Computed values

Q: What does LAK on r2SCAN geometries give for an O atom (neighbours Zn at 1.93 Å (which has 4 O), In at 2.08 Å (5 O), In at 2.30 Å (6 O); 2.66 Å from the defect) at an O vacancy (charge +1; the missing O was bonded to 3 In; nearest metals In at 2.0 Å, In at 2.0 Å, In at 2.3 Å, Zn at 3.4 Å and Zn at 3.5 Å) in amorphous ternary oxide containing indium and zinc in a mole ratio of 5 to 1 (remark: not checked against measurements; a learned potential made the glass; it may ionize in a larger cell; this form is never the stable one in HSE06)?
A: The isotropic component of the ¹⁷O hyperfine tensor is -54.6 MHz, the principal ¹⁷O HFCC (smallest in magnitude) is -43.8 MHz, the intermediate-magnitude principal value of the ¹⁷O hyperfine tensor is -44.0 MHz and the largest-magnitude principal value of the ¹⁷O hyperfine tensor is -76.1 MHz.

Q: What does r2SCAN + Boltzmann transport with a constant relaxation time give for YNiSn (space group Pnma, #62) (r2SCAN cell and atomic positions, with c > a > b) (remark: this method missed its lab check on Hall coefficients for a constant mean free path; so anisotropic that a polycrystal's value can lie far from the mean)?
A: The ordinary R_H at 295 K (H ∥ a, low-field limit, negative if electron-like) is 7.47 ×10⁻¹⁰ m³/C, the normal Hall coefficient at 295 K (low field along b, negative for n-type conduction) is -0.483 ×10⁻¹⁰ m³/C, the ordinary part of the weak-field Hall coefficient at 295 K for H//c (R_H < 0 if electron-like) is 4.09 ×10⁻¹⁰ m³/C and the ordinary Hall coefficient R_0 in the weak-field limit at 295 K, averaged over directions (negative for electron-like carriers) is 3.69 ×10⁻¹⁰ m³/C.

Q: What does r2SCAN with semicore states give for an O atom (bonded to 3 In and 1 Zn at 1.91 to 2.29 Å) in amorphous mixed oxide of indium, gallium and zinc in the atomic proportions 3:1:2 (quenched, defect-free, sample ID 3) (remark: such values missed their lab check; a learned potential made the glass)?
A: The electric quadrupole coupling constant C_Q of the O-17 nucleus is -1.67 MHz.

Q: What does HSE06 on r2SCAN geometries give for a Zn atom (neighbours O at 1.90, 1.92, 2.07 and 2.11 Å; nearest metal In at 3.08 Å; 4.74 Å from the defect) at an O vacancy holding two H (charge +1; as two H on metals; the missing O was bonded to 1 In and 3 Zn; nearest metals Zn at 2.0 Å, Zn at 2.1 Å, In at 2.2 Å, Zn at 2.8 Å and Zn at 3.3 Å) in amorphous mixed oxide of indium, gallium and zinc in the atomic proportions 3:1:1 (remark: a learned potential made the glass; the structure isn't a minimum in HSE06; the isotropic part lacks core polarization; this form is never the stable one in HSE06)?
A: The isotropic value of the ⁶⁷Zn hyperfine A tensor is -6.3 MHz, the ⁶⁷Zn hyperfine tensor eigenvalue closest to zero is -4.6 MHz, the ⁶⁷Zn hyperfine principal value (intermediate in magnitude) is -6.6 MHz and the principal ⁶⁷Zn hyperfine coupling constant of largest magnitude is -7.6 MHz.